Simulation summary

- KSr2ScSe4 (potassium strontium scandium selenide) (Cmmm): DFT (r2SCAN) net magnetic moment μ 0.00 μB per atom
- Pr2MgReO6 (praseodymium magnesium rhenium oxide) (P21/c): DFT (r2SCAN) (remark: 4f moments left out) net magnetic moment μ 0.00 μB per atom
- Li2MnVF6 (lithium manganese vanadium fluoride) (P2/c): r2SCAN+U net magnetic moment μ 0.00 μB per atom
- intermetallic ReFe2Be20 (Fd-3m): DFT (r2SCAN) net magnetic moment μ 0.00 μB per atom
- V3O4 (vanadium oxide) (Imma): r2SCAN+U net magnetic moment μ 0.26 μB per atom
- RbBiCdF6 (rubidium bismuth cadmium fluoride) (P-6): DFT (r2SCAN) net magnetic moment μ 0.00 μB per atom
- Ti2Ta3Si3 (titanium tantalum silicide) (P63/mcm): DFT (r2SCAN) net magnetic moment μ 0.10 μB per atom
- MnSO4 (P-1): r2SCAN+U net magnetic moment μ 0.00 μB per atom
- MgNiRh2B (magnesium nickel rhodium boride) (P4/mmm): DFT (r2SCAN) net magnetic moment μ 0.17 μB per atom
- intermetallic Li4Pd (I4/m): DFT (r2SCAN) net magnetic moment μ 0.00 μB per atom
- CaAgI3 (calcium silver iodide) (R-3m): r2SCAN+rVV10 net magnetic moment μ 0.00 μB per atom
- CsBrF4 (P4/mmm): hybrid DFT (HSE06) net magnetic moment μ 0.00 μB per atom